Computed values

triclinic C9H12Br2CuN4O3 (#2) was studied in r2SCAN+rVV10, where its electron mass (along a) equals 17 m_e.

TlCmTe2 (R-3m) was studied in r2SCAN+rVV10, where its electron mass (in the ab plane) equals 0.50 m_e and its electron mass (along c) equals 2.6 m_e.

triclinic C28H22Br4O4 (#2) was studied in r2SCAN+rVV10, where its electron mass (at 3° from a) equals 0.60 m_e and its electron mass (at 12° from c) equals 6.2 m_e.

Within r2SCAN+rVV10, orthorhombic P2Si (#55) is found to have an electron mass (along c) of 0.14 m_e, an electron mass (along b) of 1.4 m_e and an electron mass (along a) of 1.8 m_e.

Rb2NpPu2S6 (C2/m) was studied in r2SCAN+rVV10, where its electron mass (along a) equals 4.1 m_e and its electron mass (along b) equals 5.1 m_e.

Within DFT-r2SCAN, BaTeO4 (I41/a) is found to have an electron mass (in the ab plane) of 0.57 m_e and an electron mass (along c) of 0.52 m_e.

monoclinic CaGe2NbO7 (#5) was studied in DFT-r2SCAN, where its electron mass (at 20° from [101]) equals 3.7 m_e, its electron mass (along b) equals 6.0 m_e and its electron mass (along [10−1]) equals 14 m_e.

Within DFT-r2SCAN, Ca5SiO4(PO4)2 (P212121) is found to have an electron mass (along b) of 0.57 m_e, an electron mass (along a) of 0.57 m_e and an electron mass (along c) of 0.62 m_e.